{"compound": "C22H32N2O11", "space_group": "P1", "method": "r2SCAN+rVV10 shifted to the HSE06 gap", "refractive index at long wavelengths": 1.65, "electronic permittivity": 2.72, "refractive index at 589 nm": 1.68, "birefringence at long wavelengths": 0.086, "birefringence at 589 nm": 0.099, "Abbe number": 35}
{"compound": "BaSiN₂", "space_group": "#62", "method": "r2SCAN shifted to the HSE06 gap", "refractive index at long wavelengths": 2.28, "electronic permittivity": 5.18, "refractive index at 589 nm": 2.37, "birefringence at long wavelengths": 0.019, "birefringence at 589 nm": 0.017, "Abbe number": 19}
{"compound": "RbLi₂CuSe₂", "space_group": "#139", "method": "r2SCAN+rVV10 shifted to the HSE06 gap", "refractive index at long wavelengths": 2.03, "electronic permittivity": 4.14, "refractive index at 589 nm": 2.12, "birefringence at long wavelengths": 0.207, "birefringence at 589 nm": 0.246, "Abbe number": 17}
{"compound": "NH₄(HF)₄F", "space_group": "#88", "method": "r2SCAN+rVV10 shifted to the HSE06 gap", "refractive index at long wavelengths": 1.31, "electronic permittivity": 1.72, "refractive index at 589 nm": 1.31, "birefringence at long wavelengths": 0.003, "birefringence at 589 nm": 0.003, "Abbe number": 130}
{"compound": "α-BaCaAlF₇", "method": "r2SCAN shifted to the HSE06 gap", "refractive index at long wavelengths": 1.47, "electronic permittivity": 2.16, "refractive index at 589 nm": 1.48, "birefringence at long wavelengths": 0.010, "birefringence at 589 nm": 0.011, "Abbe number": 110}
{"compound": "C20H36N4O10", "space_group": "P-1", "method": "r2SCAN+rVV10 shifted to the HSE06 gap", "refractive index at long wavelengths": 1.61, "electronic permittivity": 2.60, "refractive index at 589 nm": 1.63, "birefringence at long wavelengths": 0.222, "birefringence at 589 nm": 0.236, "Abbe number": 49}
{"compound": "RbO₂H₂F", "space_group": "#113", "method": "r2SCAN shifted to the HSE06 gap", "refractive index at long wavelengths": 1.44, "electronic permittivity": 2.07, "refractive index at 589 nm": 1.45, "birefringence at long wavelengths": 0.070, "birefringence at 589 nm": 0.072, "Abbe number": 95}
{"compound": "TlNiPuF6", "space_group": "P-31c", "method": "r2SCAN+U shifted to the HSE06 gap", "refractive index at long wavelengths": 1.55, "electronic permittivity": 2.39, "refractive index at 589 nm": 1.56, "birefringence at long wavelengths": 0.028, "birefringence at 589 nm": 0.029, "Abbe number": 57}
{"compound": "C8H20N2O2S", "space_group": "C2/c", "method": "r2SCAN+rVV10 shifted to the HSE06 gap", "refractive index at long wavelengths": 1.56, "electronic permittivity": 2.44, "refractive index at 589 nm": 1.57, "birefringence at long wavelengths": 0.013, "birefringence at 589 nm": 0.013, "Abbe number": 71}
{"compound": "AgSnSeF", "space_group": "P4/nmm", "method": "r2SCAN shifted to the HSE06 gap", "refractive index at long wavelengths": 3.12, "electronic permittivity": 9.72, "refractive index at 589 nm": 4.49, "birefringence at long wavelengths": 0.413, "birefringence at 589 nm": 1.787, "onset of direct absorption at 1 per μm [eV]": 1.99}
{"compound": "bismuth titanate", "space_group": "#7", "measured": "Bi4Ti3O12 (phase not stated): refractive index = 2.59 (single crystal)", "method": "r2SCAN shifted to the HSE06 gap + spin-orbit coupling", "refractive index at long wavelengths": 2.42, "electronic permittivity": 5.86, "refractive index at 589 nm": 2.52, "birefringence at long wavelengths": 0.063, "birefringence at 589 nm": 0.076, "Abbe number": 20}
{"compound": "Ba₂ScNpS₆", "space_group": "#14", "method": "r2SCAN+rVV10 shifted to the HSE06 gap", "refractive index at long wavelengths": 2.68, "electronic permittivity": 7.20, "refractive index at 589 nm": 3.10, "birefringence at long wavelengths": 0.062, "birefringence at 589 nm": 0.270, "onset of direct absorption at 1 per μm [eV]": 1.60}
{"compound": "C8H11Cl3CuN4O3", "space_group": "P-1", "method": "r2SCAN+rVV10 shifted to the HSE06 gap", "refractive index at long wavelengths": 1.75, "electronic permittivity": 3.06, "refractive index at 589 nm": 1.79, "birefringence at long wavelengths": 0.197, "birefringence at 589 nm": 0.205, "Abbe number": 24}
{"compound": "Na₂FeGeCl₆", "space_group": "#1", "method": "r2SCAN+U shifted to the HSE06 gap", "refractive index at long wavelengths": 1.90, "electronic permittivity": 3.60, "refractive index at 589 nm": 1.96, "birefringence at long wavelengths": 0.009, "birefringence at 589 nm": 0.013, "Abbe number": 19}
{"compound": "Tl₄Mo₅O₁₇", "space_group": "#2", "method": "r2SCAN shifted to the HSE06 gap", "refractive index at long wavelengths": 2.20, "electronic permittivity": 4.84, "refractive index at 589 nm": 2.29, "birefringence at long wavelengths": 0.080, "birefringence at 589 nm": 0.086, "Abbe number": 17}
{"compound": "CaMnO₂", "space_group": "#166", "method": "r2SCAN+U shifted to the HSE06 gap", "refractive index at long wavelengths": 1.94, "electronic permittivity": 3.76, "refractive index at 589 nm": 1.98, "birefringence at long wavelengths": 0.013, "birefringence at 589 nm": 0.015, "Abbe number": 35}
{"compound": "Ba₂BeH₆", "space_group": "#164", "method": "r2SCAN shifted to the HSE06 gap", "refractive index at long wavelengths": 2.21, "electronic permittivity": 4.90, "refractive index at 589 nm": 2.33, "birefringence at long wavelengths": 0.066, "birefringence at 589 nm": 0.075, "Abbe number": 14}
{"compound": "KGaThBr6", "space_group": "P-31c", "method": "r2SCAN+rVV10 shifted to the HSE06 gap", "refractive index at long wavelengths": 1.84, "electronic permittivity": 3.37, "refractive index at 589 nm": 1.89, "birefringence at long wavelengths": 0.057, "birefringence at 589 nm": 0.068, "Abbe number": 24}
{"compound": "C₉H₁₀N₄O₂S", "space_group": "#2", "method": "r2SCAN+rVV10 shifted to the HSE06 gap", "refractive index at long wavelengths": 2.07, "electronic permittivity": 4.28, "refractive index at 589 nm": 2.65, "birefringence at long wavelengths": 0.985, "birefringence at 589 nm": 2.045, "onset of direct absorption at 1 per μm [eV]": 2.13}
{"compound": "Sr₂OsN₄", "space_group": "#11", "method": "r2SCAN shifted to the HSE06 gap", "refractive index at long wavelengths": 2.36, "electronic permittivity": 5.57, "refractive index at 589 nm": 2.52, "birefringence at long wavelengths": 0.081, "birefringence at 589 nm": 0.103, "Abbe number": 9.9}
{"compound": "Cu2ZnSiSe3S", "space_group": "Cm", "method": "r2SCAN shifted to the HSE06 gap", "refractive index at long wavelengths": 2.67, "electronic permittivity": 7.15, "refractive index at 589 nm": 2.95, "birefringence at long wavelengths": 0.109, "birefringence at 589 nm": 0.217, "onset of direct absorption at 1 per μm [eV]": 1.86}
{"compound": "LiCuMn₂O₆", "space_group": "#8", "method": "r2SCAN+U shifted to the HSE06 gap", "refractive index at long wavelengths": 2.33, "electronic permittivity": 5.45, "refractive index at 589 nm": 2.71, "birefringence at long wavelengths": 0.632, "birefringence at 589 nm": 1.005, "onset of direct absorption at 1 per μm [eV]": 2.14}
{"compound": "Ba₈Ga₁₀O₅(BO₃)₁₂", "space_group": "#2", "method": "r2SCAN shifted to the HSE06 gap", "refractive index at long wavelengths": 1.69, "electronic permittivity": 2.85, "refractive index at 589 nm": 1.70, "birefringence at long wavelengths": 0.050, "birefringence at 589 nm": 0.053, "Abbe number": 60}
{"compound": "CaIn₂P₂", "space_group": "#194", "method": "r2SCAN shifted to the HSE06 gap", "refractive index at long wavelengths": 3.17, "electronic permittivity": 10.0, "refractive index at 589 nm": 3.70, "birefringence at long wavelengths": 0.184, "birefringence at 589 nm": 0.318, "onset of direct absorption at 1 per μm [eV]": 1.50}
{"compound": "BaCaBiH", "space_group": "#129", "method": "r2SCAN+rVV10 shifted to the HSE06 gap", "refractive index at long wavelengths": 2.79, "electronic permittivity": 7.80, "refractive index at 589 nm": 3.47, "birefringence at long wavelengths": 0.132, "birefringence at 589 nm": 0.681, "onset of direct absorption at 1 per μm [eV]": 1.62}
{"compound": "ReO₃Cl", "space_group": "#14", "method": "r2SCAN+rVV10 shifted to the HSE06 gap", "refractive index at long wavelengths": 1.99, "electronic permittivity": 3.97, "refractive index at 589 nm": 2.05, "birefringence at long wavelengths": 0.023, "birefringence at 589 nm": 0.024, "Abbe number": 25}
{"compound": "Fr2NaCeI6", "space_group": "Fm-3m", "method": "r2SCAN+U shifted to the HSE06 gap", "refractive index at long wavelengths": 1.75, "electronic permittivity": 3.08, "refractive index at 589 nm": 1.79, "Abbe number": 34, "onset of direct absorption at 1 per μm [eV]": 4.82, "theoretical onset above band gap [eV]": 0.61}
{"compound": "KAlPo₂", "space_group": "#140", "method": "r2SCAN+rVV10 shifted to the HSE06 gap", "refractive index at long wavelengths": 2.70, "electronic permittivity": 7.29, "refractive index at 589 nm": 3.05, "birefringence at long wavelengths": 0.270, "birefringence at 589 nm": 0.365, "onset of direct absorption at 1 per μm [eV]": 2.49}
{"compound": "NbI2Br2", "space_group": "Immm", "method": "r2SCAN+rVV10 shifted to the HSE06 gap", "refractive index at long wavelengths": 2.60, "electronic permittivity": 6.76, "refractive index at 589 nm": 3.14, "birefringence at long wavelengths": 0.220, "birefringence at 589 nm": 0.357, "onset of direct absorption at 1 per μm [eV]": 1.98}
{"compound": "RbK₅Br₆", "space_group": "#12", "method": "r2SCAN+rVV10 shifted to the HSE06 gap", "refractive index at long wavelengths": 1.61, "electronic permittivity": 2.59, "refractive index at 589 nm": 1.63, "birefringence at long wavelengths": 0.000, "birefringence at 589 nm": 0.000, "Abbe number": 39}
{"compound": "C₁₀H₁₂N₂O₂", "space_group": "#2", "method": "r2SCAN+rVV10 shifted to the HSE06 gap", "refractive index at long wavelengths": 1.84, "electronic permittivity": 3.39, "refractive index at 589 nm": 1.93, "birefringence at long wavelengths": 0.623, "birefringence at 589 nm": 0.793, "onset of direct absorption at 1 per μm [eV]": 3.57}
{"compound": "Tm(OH)2Cl", "space_group": "P21/m", "method": "r2SCAN+rVV10 shifted to the HSE06 gap", "refractive index at long wavelengths": 1.80, "electronic permittivity": 3.25, "refractive index at 589 nm": 1.82, "birefringence at long wavelengths": 0.070, "birefringence at 589 nm": 0.073, "Abbe number": 56}